Formula & System & Method & Remark & Average interatomic distance in the bonds that stretch [angstrom] & Cartesian harmonic force constant k coupling the two atoms along their bond [eV/Å²] & H···C hydrogen bond distance [angstrom] \\
\hline
hydroxylated α-Al$_{2}$O$_{3}$(0001) surface with 15.3 bridging OH groups per nm² & band of the O-H stretch of weakly hydrogen-bonded OH bonded to two Al (one mode per cell) at the reacting site after the step O-H* + SiPh(OMe)3 → O-SiPh(OMe)2* + MeOH, computational cell 1.4 nm² in area & r2SCAN+rVV10 & the product may have lower forms & 0.960 & 48.9 & 2.28 \\